Compound	System	Functional	Remark	Core-level O 1s binding-energy shift (relative to its element's mean in the defect-free film) [eV]
low-density amorphous InGaZnO$_4$ (4.75 g/cm³)	O atom (neighbours In at 2.04 Å (which has 5 O), In at 2.06 Å (4 O), In at 2.14 Å (4 O); 2.99 Å from the defect) at interstitial H (charge -1; as H on metal; nearest metals In at 1.7 Å, In at 3.0 Å, Ga at 3.2 Å, In at 3.3 Å and Zn at 3.6 Å)	r2SCAN ΔSCF	not checked against measurements; a learned potential made the glass; usually not the lowest form at this charge; without the cell's charged background, about 0.2 eV higher per unit of positive charge	-0.62